formula & symmetry & case & method & result \\
\hline
In3GaSe2S2 & R3m & +1.5% uniaxial strain along [11-20] & r2SCAN+D3(BJ) & lowest zone-centre optic mode frequency (negative when imaginary) 18.62 cm-1 \\
Sr2MgP2 & Cmc21 & - & r²SCAN & calculated density 3.222 g/cm³; average nearest-neighbour interatomic distance 2.770 Å; lattice constant a 4.335 Å; length of lattice vector b 16.42 Å; c-axis length 7.575 Å; average distance from Sr to its 7 nearest neighbors 3.215 Å \\
Ag$_{2}$InAlO$_{4}$ & P$\bar{3}$m1, no. 164 & with the lattice vectors of Ag$_{2}$InGaO$_{4}$ & HSE06 & calculated electronic band gap 2.02 eV \\
WSi$_{2}$C$_{3}$ & Imm2, no. 44 & -0.75% [001] uniaxial strain & r²SCAN & N(E) within ~0.2 eV of E$_{F}$ 0.377 states/eV per atom; elastic strain energy 0.472 meV/atom; σ (uniaxial, tension positive) -1.845 GPa \\